Calculated properties

film of cubic RbF(100) on orthorhombic Bi₂GeO₅(100) / r2SCAN+rVV10 / ideal work of separation 0.654 J/m^2 / shortest interatomic distance across the interface 2.35 Å / interface dipole Δ -2.83 eV
film of cubic TiN(100) on eulytite-type Bi₄Ge₃O₁₂(110) / r2SCAN+rVV10 (remark: this method failed a lab check: work of separation) / ideal work of separation 1.49 J/m^2
P-3m1 MgBr2(0001) on R-3m Bi2Te2Se(0001) / r2SCAN+rVV10 / ideal work of separation 0.185 J/m^2 / shortest interatomic distance across the interface 3.77 Å / interface dipole Δ -0.0625 eV
film of tetragonal MgF₂(101) on tetragonal GeO₂(100) / r2SCAN+rVV10 / ideal work of separation 1.86 J/m^2 / shortest interatomic distance across the interface 1.99 Å / interface dipole Δ -1.72 eV
film of cubic CoAl(110) on cubic ScF₃(110) / r2SCAN+rVV10 (remark: this method failed a lab check: work of separation) / ideal work of separation 0.557 J/m^2
film of cubic LiCl(100) on trigonal Pd₃P₂S₈(0001) / r2SCAN+rVV10 / ideal work of separation 0.0835 J/m^2 / shortest interatomic distance across the interface 3.29 Å / interface dipole Δ 0.0133 eV
film of tetragonal HfO₂(001) on monoclinic Al₂O₃(100) / r2SCAN+rVV10 / ideal work of separation 0.457 J/m^2 / shortest interatomic distance across the interface 1.98 Å / interface dipole Δ -0.383 eV
film of cubic TaC(100) on hexagonal Be(0001) / r2SCAN+rVV10 / ideal work of separation 1.88 J/m^2 / shortest interatomic distance across the interface 1.81 Å / Φ(TaC) − Φ(Be) -1.78 eV
I41/a CaWO4(001) on P4/nmm WO3(001) / r2SCAN+rVV10 / ideal work of separation 0.690 J/m^2 / shortest interatomic distance across the interface 2.23 Å / interface dipole Δ -0.681 eV
film of cubic ZrC(100) on cubic ZrB₁₂(100) / r2SCAN+rVV10 / ideal work of separation 3.15 J/m^2 / shortest interatomic distance across the interface 1.56 Å / Φ(ZrC) − Φ(ZrB₁₂) -0.957 eV
P-3m1 SnSe2(0001) on Pa-3 MgSe2(110), fit 2 / r2SCAN+rVV10 / ideal work of separation 0.279 J/m^2 / shortest interatomic distance across the interface 2.87 Å / interface dipole Δ -0.0220 eV
film of hexagonal AlN(112̄0) on pyroxene-type BiGaO₃(010) / r2SCAN+rVV10 / ideal work of separation 1.34 J/m^2 / shortest interatomic distance across the interface 1.82 Å / interface dipole Δ 2.00 eV
film of rock-salt LaBi(100) on cubic CaO(100) / r2SCAN+rVV10 (remark: this method failed a lab check: work of separation) / ideal work of separation 0.847 J/m^2
Fm-3m TiN(100) on Pm-3m MgAu(110), fit 2 / r2SCAN+rVV10 / ideal work of separation 1.16 J/m^2 / shortest interatomic distance across the interface 2.34 Å / Φ(TiN) − Φ(MgAu) -1.34 eV
Im-3m Mo(110) on Pnma NiSi(001) / r2SCAN+rVV10 / ideal work of separation 4.17 J/m^2 / shortest interatomic distance across the interface 2.42 Å / Φ(Mo) − Φ(NiSi) 0.0913 eV
film of cubic SrTiO₃(110) on perovskite CaSnO₃(001), fit 3 / r2SCAN+rVV10 / ideal work of separation 2.89 J/m^2 / shortest interatomic distance across the interface 1.97 Å / interface dipole Δ -0.125 eV